Calculated properties

With r2SCAN+rVV10, we obtain for TaS3 in C2/m a shortest S–S distance of 2.09 angstrom and a NN Ta–S separation of 2.45 angstrom. With r²SCAN, we obtain for AgBS2 in R3c a NN B–S separation of 1.80 angstrom and a NN Ag–S separation of 2.51 angstrom. Calculations on BeTe (beryllium telluride) in R$\bar{3}$m, No. 166 with r2SCAN+rVV10 yield a NN Be–Te separation of 2.45 angstrom. With r²SCAN, we obtain for Zr$_5$N$_2$ in C2/c, No. 15 a NN Zr–N separation of 2.25 angstrom. With r2SCAN+rVV10, we obtain for InAlS$_3$ in P2$_1$/m, No. 11 a NN In–S separation of 2.39 angstrom and a NN Al–S separation of 2.41 angstrom. Calculations on dolomite-type SrSn(BO$_3$)$_2$ with r²SCAN yield a NN B–O separation of 1.38 angstrom, a NN Sn–O separation of 2.06 angstrom and a NN Sr–O separation of 2.54 angstrom. Calculations on LaCuZr$_2$N$_4$ in Cmcm, No. 63 with r²SCAN yield a NN Cu–N separation of 1.97 angstrom, a NN Zr–N separation of 2.14 angstrom and a NN La–N separation of 2.43 angstrom. Calculations on BiSnSe in R3m, No. 160 with r2SCAN+rVV10 yield a NN Sn–Se separation of 2.81 angstrom and a shortest Bi–Bi distance of 3.01 angstrom.